First-principles data

Ba3SrHf2S8 in C2 by HISS → atomic volume 30.3 A^3/atom